Computed values

SrSc2Zn9 (space group R-3m) by DFT (r2SCAN) -> CIELAB lightness L* 73, CIELAB a* 2, CIE b* 0.00, C* (CIELAB color) 2